Computed values

1. PbSb2O6-type CaSb2O6 (P-31m): r2SCAN conduction-band effective mass parallel to the ab plane 0.38 m_0, m_e*[001] 0.56 m_0
2. Gd₄GeO₈ (Pnma): r2SCAN m_e*[001] 0.53 m_0, electron effective mass along the b axis 0.60 m_0, electron effective mass along [100] 0.64 m_0
3. C₁₆H₁₃BrN₂O₃ (Cc): r2SCAN+rVV10 effective electron mass at 14° to the a* axis 1.8 m_0, electron effective mass along the b axis 3.4 m_0, effective mass m_n* for electrons 14° away from the c axis 16 m_0
4. CsCuCdS₂ (Cmme): r2SCAN+rVV10 electron effective mass along the b axis 0.33 m_0, electron effective mass along [100] 0.41 m_0, m_e*[001] 0.64 m_0